orthorhombic silicon diphosphide (space group Pbam) was studied in G0W0@r²SCAN, where its calculated excess of the least direct gap over the band gap by G0W0, before the exciton equals 0.00 eV.